Calculated properties

With scalar-relativistic MP2, we obtain for an isolated pair of neutral Be and Pt atoms (lowest electronic state found, classical scattering by the repulsive part of the potential, by centre-of-mass energy) (remark: not checked against measurements) a transport cross section at 100 eV of 2.40 Å², a transport cross section at 300 eV of 1.37 Å², a transport cross section at 1000 eV of 0.643 Å² and a transport cross section at 3000 eV of 0.286 Å².
Calculations on the indium–mercury neutral-atom pair in isolation (lowest-energy state found, classical scattering from the repulsive branch, as a function of c.m. collision energy) with scalar-relativistic Hartree-Fock (remark: not checked against measurements) yield a transport cross section at 100 eV of 5.90 Å², a transport cross section at 300 eV of 3.88 Å², a transport cross section at 1000 eV of 2.22 Å² and a transport cross section at 3000 eV of 1.24 Å².
With scalar-relativistic LDA, we obtain for the magnesium–tellurium neutral-atom pair in isolation (lowest-energy state found, classical scattering from the repulsive branch, as a function of c.m. collision energy) (remark: not checked against measurements) a transport cross section at 100 eV of 3.78 Å², a transport cross section at 300 eV of 2.27 Å² and a transport cross section at 1000 eV of 1.15 Å².
Calculations on the carbon–rubidium neutral-atom pair in isolation (lowest-energy state found, classical scattering from the repulsive branch, as a function of c.m. collision energy) with scalar-relativistic r2SCAN (remark: not checked against measurements) yield a transport cross section at 100 eV of 2.59 Å², a transport cross section at 300 eV of 1.45 Å², a transport cross section at 1000 eV of 0.645 Å² and a transport cross section at 3000 eV of 0.274 Å².